AlScIn₂N₄ (P2/m, #10) was studied in mBEEF, where its effective mass of electrons equals 0.17 m0.
MgHgZnS₃ (P3m1, #156) was studied in HLE17, where its effective mass of electrons equals 0.22 m0.
Within TASK, Na2YSbSe4 (P2/m) is found to have an effective mass of electrons of 0.36 m0.
Within r2SCAN+D3(BJ), InBiCl₆ (P312, #149) is found to have an effective mass of electrons of 0.83 m0.
BeCd6SeTe6 (R3m) was studied in GGA-PBEsol, where its effective mass of electrons equals 0.08 m0.
Within GGA-PBEsol, Ag₂CdSiSe₄ (I-42m, #121) is found to have an effective mass of electrons of 0.06 m0.
Within r²SCAN, Sr₄PbS₅ (I4/mmm, #139) is found to have an effective mass of electrons of 0.24 m0.
Within r²SCAN, Sc4Pt4BiSb3 (P-43m) is found to have an effective mass of electrons of 0.12 m0.
Al7As4Sb3 (R3m) was studied in M11-L, where its effective mass of electrons equals 0.18 m0.
GaAl₃As₂PSb (Cm, #8) was studied in optPBE-vdW, where its effective mass of electrons equals 0.11 m0.
K₂YBiS₄ (P2/m, #10) was studied in r²SCAN, where its effective mass of electrons equals 0.43 m0.
KCuTe (Cmcm, #63) was studied in r2SCAN+D3(BJ)-ATM, where its effective mass of electrons equals 0.46 m0.
Li3TaS4 (P-43m) was studied in r²SCAN (remark: doubtful), where its effective mass of electrons equals 1.86 m0.
SnSbO2I (I4mm) was studied in WC, where its effective mass of electrons equals 0.28 m0.
Li₂SrPbP₂ (P-3m1, #164) was studied in r²SCAN (remark: doubtful: two programs disagree under PBEsol), where its effective mass of electrons equals 0.21 m0.
GaAl₃Sb₃As (Pm, #6) was studied in HLE17, where its effective mass of electrons equals 0.07 m0.